1. hydroxylated α-cristobalite SiO₂(101) (single silanols, 4.9 OH/nm²), band of the O-H stretch of weakly hydrogen-bonded OH bonded to Si (the higher in wavenumber of 2 such; one mode per cell) at the reacting site before the step Hf-O-H* + ZrCl4 → Hf-O-ZrCl3* + HCl (earlier: HfCl4 binds at O-H and loses Cl as HCl, then H2O replaces the grafted group's Cl with OH, releasing HCl (three times)), simulation cell of 1.6 nm²: rev-vdW-DF2 (remark: such values missed their lab check in r2SCAN+rVV10) band position (harmonic approximation) 3607 cm^-1
2. amorphous InGaZnO₄, In atom (neighbours O at 2.11, 2.12, 2.16, 2.18, 2.30 and 2.41 Å; nearest metal Ga at 3.00 Å; 2.46 Å from the defect) at interstitial H (charge +1; as a hydroxyl; nearest metals Zn at 2.3 Å, Zn at 2.5 Å, In at 2.5 Å, In at 2.6 Å and In at 2.8 Å): HSE06 ΔSCF on r2SCAN geometries (remark: not checked against measurements; a learned potential made the glass; without the cell's charged background, about 0.2 eV higher per unit of positive charge) In 3d XPS binding energy shift vs. the mean over In atoms in the defect-free film -0.24 eV
3. Al(CH3)2Cl/Ir(111) (clean surface), molecular adsorbate, areal density 0.98 nm⁻²: r2SCAN+rVV10 (remark: partly dissociated, with a bond stretched by over 18%) min. d(Al–Ir), adsorbate Al to surface Ir 2.46 angstrom, min. d(Cl–Ir), adsorbate Cl to surface Ir 2.48 angstrom, min. d(C–Ir), adsorbate C to surface Ir 2.17 angstrom, largest Δd(Al-C) on adsorption 0.362 angstrom, largest Δd(Al-Cl) on adsorption 0.155 angstrom, largest Δd(C-H) on adsorption 0.014 angstrom
4. bare monoclinic HfO2(-111), surface Hf atom (bonded to 6 O, and to 2 F of the adsorbate; 1.3 Å below the adsorbate-free surface's top heavy atom) beside the adsorbed product of the step MoF6 → MoF5* + F*, coverage 0.76 per nm²: HSE06 ΔSCF on r2SCAN+rVV10 geometries (remark: its lab check passed, but had no case like this; the product may have lower forms; less sure for a transition metal in a compound) Hf 4f7/2 relative binding energy (substrate line set to zero) 0.30 eV
5. bond scission in adsorbed N₂H₄ to give 2 NH₂* on Ru(101̄5): RPBE//rev-vdW-DF2 (remark: not checked against measurements) reaction energy for separately adsorbed reactants and products -2.49 eV
6. BH₂OH* → BH₂* + OH* on Mo(110): optB88-vdW//rev-vdW-DF2 (remark: the same calculation in rev-vdW-DF2 missed its lab check) forward activation barrier from the adsorbed reactant 0.67 eV, saddle-point energy with respect to the gaseous reactant -1.38 eV
7. Rh (Fm3̄m), free-standing (100) slab, 0.76 nm thick,, 4 layers of atoms, upper face decorated with ordered chlorine adatoms at an areal density of 6.9 nm⁻²: r2SCAN meta-GGA adsorbate height h_Cl measured from the film's topmost atom 1.89 angstrom, smallest Cl adatom–Rh nearest-neighbour separation 2.34 angstrom
8. Si, Be interstitial, lowest-energy configuration for each charge state: DD-r2SCAN ΔV_rel (q = +2, E_F = E_V) 3.9 Å³, relaxation volume for q = +2, E_F at the CBM -1.6 Å³, dΔE_f/dε for (001) in-plane biaxial strain (positive in tension), q = +2, ε_F = 0 at the VBM -30 meV/%, formation energy strain slope, uniaxial tension ∥ [110], q = +2, E_F − E_VBM = 0 -14 meV/%
9. ZrO₂ in the antipolar Pbca structure, dual-substituted on the cation sublattice with 3.12% Gd and 3.12% Ta, σ = 0, single SQS configuration, Zr₃₀GdTaO₆₄: r2SCAN+rVV10 (remark: not checked against measurements) ΔE relative to the polar Pca2_1 phase -14.6 meV per formula unit